Computed values

At the r²SCAN level, Ir3Si (space group I4/mcm) shows a V/N of 13.7 A^3/atom.